Calculated properties

compound & symmetry & case & functional & computed smallest direct gap [eV] \\
\hline
GaAl5PAs5 & P3m1 & -1.2% biaxial strain in the (0001) plane & PBEsol & 1.380 \\
La2CN2O2 & P-3m1 & - & LDA & 3.630 \\